Calculated properties

Task: estimate the DFT-PBEsol result for the neutral Mo_Cu defect in orthorhombic Al2 Cu1 Mo1 in Cmmm (32-atom cell).
Answer: density of states within about 0.4 eV of the Fermi energy 0.497 states/eV per atom